First-principles data

Within r²SCAN, orthorhombic Pd2NbGe3 [Pmc2_1] is found to have a 4d-projected local density of states at the Fermi level per eV per niobium atom of 0.86, a 4d-projected local density of states at the Fermi level per eV per palladium atom of 0.17, a 4s-projected local density of states at the Fermi level per eV per germanium atom of 0.028 and a 4p-projected local density of states at the Fermi level per eV per germanium atom of 0.25. Within r²SCAN, cubic AlPtPdSc [F-43m] is found to have a 3d-projected local density of states at the Fermi level per eV per scandium atom of 0.51, a 4d-projected local density of states at the Fermi level per eV per palladium atom of 0.26, a 5d-projected local density of states at the Fermi level per eV per platinum atom of 0.27 and a 3p-projected local density of states at the Fermi level per eV per aluminum atom of 0.44. tetragonal Zr3C2N [I4/mmm] was studied in r²SCAN, where its 4d-projected local density of states at the Fermi level per eV per zirconium atom equals 0.27, its 2p-projected local density of states at the Fermi level per eV per carbon atom equals 0.13 and its 2p-projected local density of states at the Fermi level per eV per nitrogen atom equals 0.10. orthorhombic Mg11Sr3 [Immm] was studied in r²SCAN, where its 4d-projected local density of states at the Fermi level per eV per strontium atom equals 1.02.